DFT results

Compound; Symmetry; System; Functional; Result
C1 Ge2 Si1; P3m1, #156; (112̄0) surface, 5.2 Å thin film; DFT-PBEsol; "mean nearest-neighbour distance 2.071 Å; extent of the slab's atomic coordinates along the surface normal 4.822 Å; minimum atomic pair distance r_min 1.625 Å"
N1 Nb1; -; thin film exposing the (101̄0) face, approximately 8 Å thick, with Zr on the outermost Nb sites; DFT-PBE; "mean nearest-neighbour distance 2.180 Å; vertical distance between the top and bottom atoms 6.662 Å; distance from a substituted site to the nearest host atom in the film 2.178 Å"
fcc Ni; -; (111) surface, 6.1 Å thin film; DFT-PBE; "mean nearest-neighbour distance 2.463 Å; extent of the slab's atomic coordinates along the surface normal 4.002 Å; minimum atomic pair distance r_min 2.463 Å"
Hf1 S8 Sn2 Zr1; Pm, #6; nanosheet, 2L; PBE+D3(BJ); "mean nearest-neighbour distance 2.542 Å; vertical distance between the top and bottom atoms 8.910 Å; avg. interlayer spacing 5.830 Å"